DFT results

At the r2SCAN + T-matrix level, a Co_i center in Si (net charge: +1, number of unpaired electrons: 2) (remark: not checked against measurements; leaves out scattering by the defect's spin or reorientation) shows a lowest phonon resonance frequency (sharp or broad resonance) in the scattering phase shifts of 4.1 THz.